First-principles data

Crystal, Symmetry, Theory, Result
CaCo2Ga9, P6/mmm, DFT (r2SCAN), interband ε2 (3 eV) 25; interband ε2 (5 eV) 9.0
Ti2Pd2In, P42/mnm, DFT (r2SCAN), interband ε2 (0.5 eV) 51; interband ε2 (0.75 eV) 46; interband ε2 (1 eV) 40; interband ε2 (1.25 eV) 43; interband ε2 (1.5 eV) 40; interband ε2 (2 eV) 25
Ti3RuPd4, P4/mmm, DFT (r2SCAN), interband ε2 (0.5 eV) 51; interband ε2 (0.75 eV) 22; interband ε2 (1 eV) 14; interband ε2 (1.25 eV) 13; interband ε2 (1.5 eV) 19; interband ε2 (2 eV) 25
Ti4Ni2C, Fd-3m, DFT (r2SCAN), interband ε2 (0.5 eV) 84; interband ε2 (0.75 eV) 42; interband ε2 (1 eV) 31; interband ε2 (1.25 eV) 26; interband ε2 (1.5 eV) 21; interband ε2 (2 eV) 16